First-principles data

- Ni at the Σ17 (530)[001] symmetric tilt grain boundary in bcc Mo, substituting for Mo 0.5 Å from the boundary plane, one solute atom per 0.87 nm²: r²SCAN (remark: this method missed its lab check) solute segregation energy, referenced to a substitutional site in bulk Mo (negative values favour segregation) -1.28 eV
- alpha-quartz silica (#154), Hf–Zr defect pair (Hf_Si–Zr_Si), charge +1, spin 1/2, about C1 symmetry, nucleus: Si with 4 O at 1.60 to 1.62 Å, 3.28 Å from the atom with the most spin: PBEsol on HSE06 geometries (remark: the isotropic part lacks core polarization) ²⁹Si isotropic hyperfine coupling constant 1.88 MHz, anisotropic ²⁹Si hyperfine constant b (A∥ = a + 2b) -0.38 MHz
- zinc at the Σ3 (112)[11̄0] symmetric tilt grain boundary in fcc rhodium, 0.71 nm² per solute atom: r²SCAN (remark: this method missed its lab check) segregation energy at the most stable site, relative to a substitutional site in bulk Rh (negative = favorable segregation) -0.11 eV
- transfer of one hydrogen atom from HCOOH* to the surface, leaving COOH*, on Ir(211) initially covered with 1.6 Cp rings/nm², supercell area of 1.82 nm²: rev-vdW-DF2 (remark: this method missed its lab check on clean surfaces' barriers; any barrier to entering the layer is left out) transition-state energy referenced to the vapour-phase reactant -0.90 eV
- near-surface outward diffusion of atomic F in the Al-terminated NiAl(100) slab, subsurface (up to 2.15 Å deep) → surface, most stable site of each, for the weakest-bound F at 4.5 atoms/nm² (3/cell), others still adsorbed: RPBE on rescaled rev-vdW-DF2 geometries (remark: not checked against measurements; metastable, as a structure with another adatom moved lies lower; a lower minimum on the inner side makes the barrier from there higher; the saddle leads to a state with another adatom moved) effective barrier for the overall process, ZPE not included 0.81 eV
- amorphous Al2O3 with 7.2 OH per nm², band of the bend of OH bonded to Al (mixed with the Al-O stretch of OH bonded to Al; motion of the slab's own bonds; the higher in wavenumber of 2 such; one mode per cell) at the reacting site before the step O-H* + HfCl4 → O-HfCl3* + HCl, 1.1 nm² cell: r²SCAN+rVV10 (remark: such values missed their lab check in r2SCAN+rVV10; one small patch, and a learned potential made the glass; other bonds also changed, which the equation doesn't show) harmonic frequency ω 743 cm-1
- In₂O₃ with an amorphous structure, In atom (bonded to 5 O; 2.94 Å from the defect) at interstitial H (charge -1; as a hydroxyl; nearest metals In at 2.6 Å, In at 2.7 Å, In at 2.9 Å, In at 3.2 Å and In at 3.2 Å): r²SCAN (remark: such values missed their lab check, which had only other elements; a learned potential made the glass; metals trap two of the electrons, and in HSE06 such forms are almost never as stable as charge +1; includes a lasting rearrangement of the glass) ¹¹⁵In quadrupole coupling C_Q (eQV_zz/h) 172 MHz, EFG asymmetry parameter η 0.48
- short-circuited TiN(111)/Hf₀.₅Zr₀.₅O₂(001)/TiN(111) capacitor with a polar Pca2_1 film and Ti-terminated electrodes, 8 cation planes thick, ordered alloy, rock-salt TiN strained to fit the film, abrupt single-domain model, polarization counted from cubic fluorite, with Nb in place of the metal of the electrode's first plane at its top interface, polarized away from the top interface, planes counted from the interface that the polarization points away from: r²SCAN+rVV10 (remark: not checked against measurements; the film became distorted at an interface) local cation–anion polar displacement normal to the interface at cation plane 2 0.24 Å, local cation–anion polar displacement normal to the interface at cation plane 3 0.26 Å, local cation–anion polar displacement normal to the interface at cation plane 4 0.26 Å, local cation–anion polar displacement normal to the interface at cation plane 5 0.26 Å, local cation–anion polar displacement normal to the interface at cation plane 6 0.26 Å, local cation–anion polar displacement normal to the interface at cation plane 7 0.17 Å
- bulk ZrF₄ crystal (C2/c), etch reaction ZrF4(s) + Hacnac(g) → ZrF3(acnac)(g) + HF(g) (acnac = 4-iminopent-2-en-2-olate): ωB97M-V//r²SCAN+rVV10 (remark: only r2SCAN+rVV10 has a lab check's verdict) overall reaction energy per atom removed 2.42 eV
- hydroxylated monoclinic HfO2(-111), with 2.3 terminal OH and 2.3 bridging OH per nm², reaction O-H* + NbF5 → O-NbF4* + HF (first ligand exchange), 1.31 nm² cell: HSE06-D3(BJ)//r²SCAN+rVV10 (remark: not checked against measurements; other bonds change too) initial-state adsorption energy ΔE_ads (negative if energetically favourable) -3.52 eV
- one adsorbed Zr atom on an Ru(101̄0) substrate: RPBE (remark: the same calculation in r2SCAN+rVV10 missed its lab check on barriers; the program warned about an electronic state; the slab's magnetism may be an artefact) Ea for hopping along the fast-diffusion direction 0.059 eV, surface migration energy by the hopping mechanism, second easiest direction 1.073 eV
- amorphous In-Ga-Zn oxide (In:Ga:Zn = 1:4:1), Zn atom (bonded to 4 O; 2.63 Å from the defect) at interstitial H (charge +1; as a hydroxyl; nearest metals Zn at 2.5 Å, Ga at 2.5 Å, Ga at 2.6 Å, Zn at 2.6 Å and Ga at 2.7 Å): r²SCAN (remark: such values missed their lab check; a learned potential made the glass) C_Q(⁶⁷Zn) -22.8 MHz, EFG asymmetry parameter η 0.40
- Ge(100)-(2×1), with one SH and one H on each dimer, and every SH on the same side of the row, band of the Ge-S stretch of S bonded to Ge and Hf (mixed with the Hf-S stretch of S bonded to Ge and Hf; one mode per cell) at the reacting site after the step S-H* + HfCl4 → S-HfCl3* + HCl, 1.3 nm² cell: rev-vdW-DF2 (remark: not checked against measurements; the product may have lower forms) integrated IR absorption intensity per cell, polarised along the surface normal 15 km/mol
- bare GaN (101̄0) substrate, O atom (bonded to O, and to N of the surface) of intact adsorbed O3, θ = 1.01 nm⁻²: r²SCAN ΔSCF on r²SCAN+rVV10 geometries (remark: not checked against measurements; at best metastable, as a reacted form is lower) initial-state component of the O 1s binding-energy shift with respect to O bonded to one other O in the free O₃ molecule -0.87 eV
- a-InGaZnO (In:Ga:Zn = 5:1:6), Zn atom (with a share of the trapped electrons; neighbours O at 1.96, 2.07 and 2.07 Å; nearest metal Zn at 2.75 Å; 1.81 Å from the defect) at an O vacancy with one H 3.3 Å away (charge -1; as H on metal; the missing O was bonded to 2 In and 2 Zn; the metals nearest to the vacant site are In at 1.6 Å, Zn at 1.8 Å, Zn at 2.0 Å, Zn at 2.3 Å and Zn at 3.6 Å): r²SCAN (remark: such values missed their lab check; a learned potential made the glass; it may ionize in a larger cell; metals trap two of the electrons, and in HSE06 such forms are almost never as stable as charge +1) C_Q(⁶⁷Zn) -14.8 MHz, EFG asymmetry parameter η 0.59
- amorphous-phase Nb₂O₅, reaction Nb-O + H2S → Nb-SH + H-O of one molecule with one Nb-O bond, one site picked for a low-lying product, d(Nb–O) = 1.83 Å, ∠Nb–O–Nb = 109°, attacked Nb bound to 5 O, leaving O to 2 Nb: r²SCAN+rVV10 (remark: this method missed its lab check on reaction energies; a learned potential made the glass; other bonds change too; the search is unsure in glasses with a metal; the attacked bond doesn't fully break) energy of reaction from the separated gas molecule and glass, negative when energetically favored -0.70 eV
- adsorbate-free TiN(100), band of the rock of CH3 bonded to Si (the 3rd highest in wavenumber of 3 such; one mode per cell) at the reacting site after the step SiMe3Cl → SiMe3* + Cl*, 1.2 nm² surface cell: r²SCAN+rVV10 (remark: such values missed their lab check in r2SCAN+rVV10; the product may have lower forms) harmonic frequency ω 684 cm-1, harmonic band position after H → D exchange 515 cm-1
- gas-phase protolysis PtH(MeCp)(CH3)2 + H2 → PtH2(MeCp)(CH3) + CH4: ωB97M-V//ωB97X-D3(BJ) (remark: this method missed its lab check on transition metals' reaction enthalpies) ΔrH(298 K) -80.1 kJ mol⁻¹, Gibbs free energy change for the reaction at 100 °C and 1 bar -85.5 kJ mol⁻¹, Gibbs free energy change for the reaction at 200 °C and 1 bar -86.7 kJ mol⁻¹, Gibbs free energy change for the reaction at 300 °C and 1 bar -87.5 kJ mol⁻¹, Gibbs free energy change for the reaction at 400 °C and 1 bar -88.2 kJ mol⁻¹
- HfSe₂-supported SnSSe layer (S-Sn-Se bottom to top) under the AbC AcB → AbC BaC sliding transition, stacking written from the bottom layer up, anion sites capitalized, lattice mismatch fully accommodated by strain: rev-vdW-DF2 (remark: not checked against measurements) a 3.746 Å
- reaction Al(Me-amd)(C2H5)2* → Al(C2H5)2* + Me-amd* on Al/Cu-terminated θ-CuAl2(101), Me-amd: N,N'-dimethylacetamidinate: rev-vdW-DF2 stretched Al-N bond length in the TS geometry (bond breaking) 2.78 Å, imaginary frequency of the transition state (magnitude, rigid slab) 64 cm-1, Bader charge on the adsorbate in the transition state (net) -0.42 e, E_ZPE(TS) − E_ZPE(IS) -0.02 eV
- a-Ga-Zn-O (cation ratio Ga:Zn = 5:1), O atom (bonded to 1 Ga and 2 Zn; 3.90 Å from the defect) at interstitial H (charge +1; as a hydroxyl; nearest metals Ga at 2.3 Å, Ga at 2.5 Å, Zn at 2.6 Å, Ga at 2.6 Å and Zn at 3.1 Å): r²SCAN (remark: not checked against measurements; a learned potential made the glass; without the cell's charged background, about 0.2 eV higher per unit of positive charge; with the core hole its sign may differ) O 1s binding energy shift in the initial-state approximation, relative to the O mean in the pristine film -0.13 eV, initial-state O 1s core-level shift (CLS) from the same atom's binding energy in the pristine structure 0.27 eV
- amorphous In-Ga-Zn oxide (In:Ga:Zn = 1:1:4), H atom (neighbours Zn at 1.64 Å (which has 4 O), Zn at 1.71 Å (3 O); nearest O at 2.58 and 2.64 Å) at interstitial H (charge -1; as H on metal; nearest metals Zn at 1.6 Å, Zn at 1.7 Å, In at 2.9 Å, In at 2.9 Å and Zn at 3.0 Å): HSE06 on r²SCAN geometries (remark: such values missed their lab check, which had only other elements; a learned potential made the glass; usually not the lowest form at this charge) nuclear quadrupole coupling constant C_Q of ²H 0.063 MHz, EFG asymmetry parameter η 0.48
- disilicon dinitride oxide (#36), substitutional Mn on the Si site (Mn_Si), net spin moment: 3 μB for charge 0, 4 μB for charge -1: DD-r²SCAN (remark: such barriers missed their lab check, and real ones can be far lower) classical h⁺ capture barrier (CCD curve crossing, q_initial = -1) 1.04 eV, hole capture barrier from Marcus theory (initial charge state -1) 0.61 eV
- a-In-Ga-O (cation ratio In:Ga = 3:1), O atom (bonded to 3 In; 3.55 Å from the defect) at an O vacancy holding one H (charge +1; as H on metal; the missing O was bonded to 4 In; nearest metals In at 1.9 Å, In at 2.3 Å, In at 2.6 Å, In at 2.8 Å and In at 3.3 Å): HSE06 on r²SCAN geometries (remark: such values missed their lab check; a learned potential made the glass) C_Q(¹⁷O) 6.78 MHz
- ordered Mg₀.₁₂₅Zn₀.₈₇₅Se (#216), substitutional Ta on the Zn site (Ta_Zn), atomically ordered alloy, substitution at the 4b Wyckoff site, 4 neighbouring Se atoms, average site–Se distance 2.47 Å: DD-RSH-CAM upper limit of the stable charge-state range 3 e, lowest stable charge state q 0.00 e
- a-Ga-Zn-O (cation ratio Ga:Zn = 2:1), O atom (neighbours Ga at 1.83 Å (which has 4 O), Ga at 1.84 Å (4 O), Zn at 1.94 Å (4 O); 2.25 Å from the defect) at an O vacancy (charge 0; the missing O was bonded to 2 Ga and 1 Zn; nearest metals Ga at 1.4 Å, Ga at 1.7 Å, Zn at 2.3 Å, Ga at 3.1 Å and Ga at 3.1 Å): r²SCAN with half a core hole (remark: such values missed their lab check; a learned potential made the glass) shift in the O K-edge absorption threshold with respect to the same atom without the defect 0.32 eV, O K-edge absorption centroid shift relative to the same atom without the defect 0.12 eV
- 4H-silicon carbide (#186), complex formed by substitutional vanadium on the Si site and a C monovacancy, h site of C, k site of Si, net magnetization 0 μB in the -1 charge state and 1 μB in the -2 charge state, -1 charge state in a metastable structure: HISS (remark: may be a broken-symmetry spin state; such barriers missed their lab check, and real ones can be far lower) classical activation energy for electron capture at charge -1, from the CC diagram 0.17 eV, electron capture barrier from Marcus theory (initial charge state -1) 0.14 eV, hole capture barrier from Marcus theory (initial charge state -2) 2.10 eV
- a-InGaZnO (In:Ga:Zn = 2:1:1), In atom (bonded to 5 O; 3.98 Å from the defect) at an O vacancy (charge 0; the missing O was bonded to 1 In, 2 Ga and 1 Zn; nearest metals Ga at 1.6 Å, Ga at 1.6 Å, In at 2.2 Å, Zn at 2.4 Å and In at 3.7 Å): r²SCAN (remark: not checked against measurements; a learned potential made the glass; with the core hole its sign may differ) In 1s binding energy shift in the initial-state approximation, relative to the In mean in the pristine film 0.44 eV, initial-state In 1s core-level shift (CLS) from the same atom's binding energy in the pristine structure 0.04 eV
- β-Ga2O3 (C2/m), K on Ga's site, on the Ga site with 6 O neighbours at a mean 2.00 Å, net spin 1 μB at charge +1 and 0 μB at charge 0: HSE06 + one-dimensional multiphonon theory (remark: the same atoms are lower as another defect; the carrier changes its orbital on the way; other routes probably dominate; such values missed their lab check badly, and real capture can be far faster) direct multiphonon-emission cross section for conduction-band electron capture at room temperature, q = +1 2e-22 cm², direct multiphonon-emission cross section for conduction-band electron capture at 150 K, q = +1 1.1e-23 cm², direct multiphonon-emission cross section for conduction-band electron capture at 450 K, q = +1 2.8e-21 cm², nonradiative electron capture coefficient at room temperature, direct multiphonon emission, for a center initially in charge state +1 4.5e-15 cm³/s, local Arrhenius activation energy of the electron-capture cross-section σn at about 300 K, trap charge +1 before capture 0.15 eV
- rutile titanium dioxide, F–F defect pair (F_O–F_O), charge 0, spin 1, about C2 symmetry, nucleus: F with 3 Ti at 2.12 to 2.14 Å, part of the defect, 4.06 Å from the atom with the most spin, mean of 2 alike: r²SCAN on HSE06 geometries (remark: in a test radical the isotropic part was over 25% off the all-electron value) a_iso(¹⁹F) -0.01 MHz, ¹⁹F dipolar hyperfine coupling T (A∥ = A_iso + 2T) 0.34 MHz
- β-Si₃N₄(0001) with 6.0 NH₂/nm² and 6.0 NH/nm², band of the rock of NH2 bonded to Si (mixed with the wag of NH2 bonded to Hf and Si; the highest in wavenumber of 3 such; one mode per cell) at the reacting site after the step N-HfCl(NH2)2* + NH3 → N-Hf(NH2)3* + HCl (earlier: HfCl4 binds at N-H and loses Cl as HCl, then NH3 replaces the grafted group's Cl with NH2, releasing HCl (twice)), 1.5 nm² surface cell: rev-vdW-DF2 (remark: such values missed their lab check in r2SCAN+rVV10; the product may have lower forms) harmonic frequency ω 957 cm-1
- amorphous In-Ga oxide (In:Ga = 2:1), Ga atom (bonded to 4 O; 3.68 Å from the defect) at interstitial H (charge +1; as a hydroxyl; nearest metals In at 2.5 Å, In at 2.7 Å, Ga at 2.7 Å, In at 2.7 Å and In at 2.9 Å): HSE06 on r²SCAN geometries (remark: such values missed their lab check; a learned potential made the glass) ⁷¹Ga quadrupole coupling constant (C_Q) 24.6 MHz